{"formula": "Nb2S3Te", "case": "sheet", "xc": "PBEsol", "remark": "doubtful", "E_vac − EF [eV]": 5.7}
{"formula": "WSnSeS3", "case": "2D slab", "xc": "r2SCAN", "remark": "doubtful", "E_vac − EF [eV]": 5.7}
{"formula": "Re2S2SeTe", "case": "2D slab", "xc": "TASK", "remark": "doubtful", "E_vac − EF [eV]": 4.6}
{"formula": "OsReO6", "case": "2D slab, +3.2% biaxial strain in its plane", "xc": "r2SCAN", "remark": "doubtful", "E_vac − EF [eV]": 6.2}